{"compound": "1T-germanium disulphide", "space_group": "P-3m1", "method": "r²SCAN-L", "remark": "doubtful: it includes the strain energy of another functional's geometry", "energy relative to the P3121 structure [meV/atom]": 41.25}
{"compound": "cubic cobalt monogermanide", "system": "(001)-plane biaxial strain: -1.2%", "method": "DFT-r2SCAN", "density [g/cm³]": 9.216, "mean distance to the nearest neighbour [Å]": 2.352, "shortest distance from Ge to its first shell of neighbours [Å]": 2.352, "longest distance from Ge to its first shell of neighbours [Å]": 2.841, "strain normal to the (001) plane [%]": 1.192, "measured": "unstrained CoGe (Ni3Sn4 type, C2/m): density = 8.24 g/cm³ (pycnometric)"}
{"compound": "MgPdNiIn", "space_group": "F-43m", "method": "DFT-r2SCAN", "volume [Å³/atom]": 15.6}
{"compound": "SrGa2P2", "space_group": "P63/mmc", "system": "on the lattice of SrAl2P2", "method": "SCAN0", "computed band gap [eV]": 1.51}
{"compound": "Pd9La2Sr", "space_group": "R-3m", "system": "at 4 gigapascals", "method": "DFT-r2SCAN", "volume [Å³/atom]": 18.7}
{"compound": "SnZrSe2Te2", "space_group": "P-3m1", "method": "DFT (LDA)", "density of states within about 0.2 eV of the Fermi level [states/eV per atom]": 0.315}
{"compound": "Al5W2Ti", "space_group": "P4/mmm", "system": "uniaxial ε_[110] = +1%, ε_⊥ = 0", "method": "DFT-HSE06", "density of states within about 0.2 eV of the Fermi level [states/eV per atom]": 0.334}
{"compound": "ScCaSeS", "space_group": "R3m", "method": "DFT-r2SCAN", "density [g/cm³]": 3.798, "mean distance to the nearest neighbour [Å]": 2.720, "lattice constant a [Å]": 3.896, "lattice constant c [Å]": 19.56, "mean distance from the Sc site to its 6 nearest neighbours [Å]": 2.710}
{"compound": "Pt6MnCr", "space_group": "P4/mmm", "system": "(110)-plane biaxial strain: +1%", "method": "r²SCAN-L", "net moment [μB/atom]": 0.91}
{"compound": "FeCo4Cu3", "space_group": "Pmmm", "system": "+3% biaxial strain in the (100) plane", "method": "DFT (LDA)", "density of states within about 0.2 eV of the Fermi level [states/eV per atom]": 1.063, "spin polarisation near the Fermi level [%]": -65.05, "largest spin moment on one atom [μB]": 2.510}
{"compound": "L21 FeCo2Si", "method": "DFT (LDA)", "computed band gap [eV]": 0.00}
{"compound": "Be3Hg2Se3Te2", "space_group": "Cm", "method": "SevenNet-0 (machine-learned potential)", "volume [Å³/atom]": 24.1}
{"compound": "CuCaAsF", "space_group": "P4/nmm", "system": "uniaxial ε_[100] = +1%, ε_⊥ = 0", "method": "DFT-r2SCAN", "density of states within about 0.2 eV of the Fermi level [states/eV per atom]": 0.395, "energy relative to the unstrained cell [meV/atom]": 0.706, "uniaxial stress, positive in tension [GPa]": 1.062}
{"compound": "LiGaS2", "space_group": "I-42d", "method": "DFT-PBEsol", "hole mass (harmonic mean over directions) [m_e]": 0.583, "shear modulus (Hill average) [GPa]": 21.49, "Young's modulus (Hill average) [GPa]": 55.98, "elastic constant C11 [GPa]": 66.70, "elastic constant C12 [GPa]": 30.83}
{"compound": "Cu4IrTi", "space_group": "F-43m", "system": "(001)-plane biaxial strain: +1.2%", "method": "DFT (LDA)", "density of states within about 0.2 eV of the Fermi level [states/eV per atom]": 0.757, "energy relative to the unstrained cell [meV/atom]": 3.918, "mean in-plane stress, positive in tension [GPa]": 4.333}
{"compound": "Fe2TiSr3O9", "space_group": "P4/mmm", "system": "ε_[110] = +1.6%, uniaxial", "method": "DFT-r2SCAN", "lattice constant a [Å]": 3.891, "lattice constant c [Å]": 11.53, "density [g/cm³]": 5.391, "mean distance to the nearest neighbour [Å]": 2.085, "shortest distance from Ti to its first shell of neighbours [Å]": 1.945, "longest distance from Ti to its first shell of neighbours [Å]": 1.958}
{"compound": "In6AgCuNi4", "space_group": "P2/m", "system": "ε_[100] = +1.6%, uniaxial", "method": "DFT-r2SCAN", "volume [Å³/atom]": 18.3}
{"compound": "HgMg2BN3", "space_group": "I4/mmm", "method": "DFT-PBEsol", "volume [Å³/atom]": 12.0}
{"compound": "ReHfSe4", "space_group": "Cmmm", "method": "r²SCAN+rVV10", "remark": "doubtful: it includes the strain energy of another functional's geometry", "energy of formation [eV/atom]": -0.61}
{"compound": "Co8BC3", "space_group": "C2/m", "system": "spin-polarized, FM", "method": "DFT-r2SCAN", "remark": "doubtful", "net moment [μB/atom]": 0.48}
{"compound": "ordered GaAs0.4Sb0.6", "space_group": "I-4m2", "system": "ε_[110] = +2.4%, uniaxial", "method": "r²SCANh", "computed band gap [eV]": 0.67}
{"compound": "C7H7BrN2S", "space_group": "P-1", "system": "at 2 gigapascals", "method": "rVV10", "remark": "doubtful", "mean electron mass [m_e]": 2.37}
{"compound": "Ga3In2P4As", "space_group": "Cm", "system": "at 4 gigapascals", "method": "DFT-HSE06", "remark": "doubtful: the k-points may have missed a band edge, or a crossing of bands", "computed band gap [eV]": 2.03}
{"compound": "Y2MgO4", "space_group": "Cmce", "method": "DFT-HSE06", "computed band gap [eV]": 5.73}
{"compound": "GaZn2Y3", "space_group": "P-3m1", "system": "(0001)-plane biaxial strain: +1.6%", "method": "DFT-r2SCAN", "density of states within about 0.2 eV of the Fermi level [states/eV per atom]": 0.736, "energy relative to the unstrained cell [meV/atom]": 5.614, "mean in-plane stress, positive in tension [GPa]": 2.419}
{"compound": "Hf2CaBaO6", "space_group": "P4/mmm", "method": "SevenNet-0 (machine-learned potential)", "energy of formation [eV/atom]": -3.35}
{"compound": "GaAg3Sr", "space_group": "I4mm", "system": "at the lattice parameters of SrZn3Ga", "method": "WC", "computed band gap [eV]": 0.00}
{"compound": "GaInY2C2O2", "space_group": "P3m1", "method": "DFT-HSE06", "computed band gap [eV]": 2.28}
{"compound": "C22H17N", "space_group": "C2", "system": "at 4 gigapascals", "method": "HSE06+D3", "lattice constant a [Å]": 10.33, "lattice constant b [Å]": 11.12, "lattice constant c [Å]": 5.592, "density [g/cm³]": 1.534, "mean distance to the nearest neighbour [Å]": 1.123, "shortest distance from H to its first shell of neighbours [Å]": 1.074}
{"compound": "Cd2BaK2S4", "space_group": "C2/m", "method": "PET-MAD-S 1.6 (machine-learned potential)", "bulk modulus [GPa]": 23}
{"compound": "Ni3PtFe4", "space_group": "C2/m", "method": "v2-sregTM", "computed band gap [eV]": 0.00}
{"compound": "GeI3", "space_group": "R-3", "system": "+3% biaxial strain in the (10-10) plane", "method": "r²SCAN+D3(BJ)", "volume [Å³/atom]": 44.9}